Calculated properties

Compound & Symmetry & Case & Theory & Result \\
\hline
CsGaH3 & C2/m & (1 -1 0) slab & r²SCAN & specific surface energy 0.12 J m-2 \\
Al31Bi16Sb16Zr & C2 & (3 0 -1) slab & r²SCAN+rVV10 & specific surface energy 0.64 J m-2 \\
Sr3Fe2TeO9 & C2/m & - & r²SCAN & volume 12.3 A^3/atom \\
fcc niobium dihydride & - & - & r²SCAN & shear modulus μ 83 GPa; Young modulus 216 GPa \\